SOGGA run on Ge₂Si₃C₃ (space group Amm2, No. 38), neutral Si_{C} (site 2 of 2), 32-atom cell finished: DOS within ~0.4 eV of E_F = 0.122 states/eV per atom